[r2SCAN+rVV10 with HSE06 band edges] Te (10-10) covered by Sr2In2O5 (100), fit 2: valence band lineup (Sr2In2O5 measured from Te) = -1.87 eV, conduction band lineup (Sr2In2O5 measured from Te) = 0.0181 eV